compound & symmetry & theory & remark & energy of mixing from La6PdIn2 and La6AuIn2 in the P-62m structure [meV/atom] \\
\hline
La12PdAuIn4 & P-62m & DFT (PBEsol) & doubtful: the cell and its end members may not have kept one structure & -0.703 \\